First-principles data

[r2SCAN on r2SCAN+rVV10 geometries] hydroxylated wz-ZnO(0001) (5.6 μ-OH nm⁻²), surface Zn atom (bonded to 3 O, and to O of the adsorbate; 1.4 Å below the adsorbate-free surface's top heavy atom) beside the adsorbed product of the step O-GaEt2* + H2O → O-GaEt(OH)* + C2H6 (earlier: GaEt3 binds at O-H and loses Et as C2H6), θ = 0.92 nm⁻² (remark: the slab has an unscreened polarization field; the product may have lower forms): Bader atomic charge q(Zn) in the electronic ground state = 1.28 e, final-state Bader charge of Zn, including the core-hole charge = 1.88 e
[r2SCAN on r2SCAN+rVV10 geometries] clean amorphous InGaZnO₄ surface, surface Zn atom (bonded to 3 O, and to Cl of the adsorbate; 1.7 Å below the adsorbate-free surface's top heavy atom) beside reacted SiCl4 (split into Cl3Si (on O and Zn) and Cl (on Ga)), θ = 0.86 nm⁻² (remark: one small patch, and a learned potential made the glass; other products may be lower): Bader atomic charge q(Zn) in the electronic ground state = 1.28 e, final-state Bader charge of Zn, including the core-hole charge = 1.86 e